Computed values

Task: estimate the SevenNet-l3i5+D3(BJ) (machine-learned potential) result for monoclinic Hg2Zn5S6Se [Cm].
Answer: bulk modulus 68 GPa

Q: What does hybrid DFT (HSE06) give for the neutral V_Cl defect (site 2 of 2) in rhombohedral Na2LiScCl6 [R3] (40-atom cell, from the pure elements) (remark: doubtful: it includes the strain energy of another functional's geometry)?
A: The energy of formation is 4.15 eV.

Q: What does r2SCAN+D3(BJ)-ATM give for the neutral Cu_Sn defect in orthorhombic PdCuSn4 [Fmmm] (24-atom cell, from the pure elements) (remark: doubtful)?
A: The energy of formation is 0.25 eV.

Task: estimate the DFT (r2SCAN) result for a neutral Cu vacancy (site 2 of 2) in CaMg6Cu6 [C2/m] (26-atom cell).
Answer: average outward displacement of the defect's nearest neighbors 0.007 angstrom and max. displacement of host atoms 0.117 angstrom

Q: What does DFT (r2SCAN) give for orthorhombic MnCoO4 [Imma]?
A: The electronic density of states near the Fermi level (within about 0.4 eV) is 0.216 states/eV per atom, the spin polarisation of the electronic states near the Fermi level is -90.77 % and the maximum local spin moment is 2.649 Bohr magnetons.

Task: estimate the HSE06+D3 result for tetragonal ZrOTe [P4/nmm].
Answer: calculated bandgap 1.30 eV

Q: What does hybrid DFT (HSE06) give for monoclinic InGa5AlAs7 [Cm]?
A: The calculated largest energy gap near the Fermi level is 1.301 eV and the calculated E_gap (HOMO-LUMO) is 1.301 eV.

Task: estimate the hybrid DFT (HSE06) result for a tetragonal Y5Ru4Ga(110) slab [P4/mmm] (9.6 Å film).
Answer: WF 3.49 eV

Q: What does DFT (r2SCAN) give for the Bi_Sn defect (site 3 of 5) in monoclinic SiSn [C2] (1 in 15)?
A: The a-axis lattice constant is 6.026 angstrom, the lattice constant b is 30.20 angstrom, the unit-cell parameter c is 4.253 angstrom, the doped-site bond distance d_avg, averaged over the 4 nearest neighbours is 2.811 angstrom and the change in average atomic volume is 0.985 %.

Task: estimate the DFT-LDA result for a trigonal Mo2CrRuN4(11-20) slab [P3m1] (4.2 Å film) (remark: doubtful: it includes the strain energy of another functional's geometry).
Answer: E_surf 2.74 J/m2

Task: estimate the DFT (PBEsol) result for the neutral Ge_Ag defect in tetragonal CaAg2Ge2 [I4/mmm] (25-atom cell, from the pure elements).
Answer: energy of formation 0.28 eV

Task: estimate the DFT-LDA result for Sc2Rh4ZnAgB [I4mm].
Answer: cell volume per atom 13.9 Å³ per atom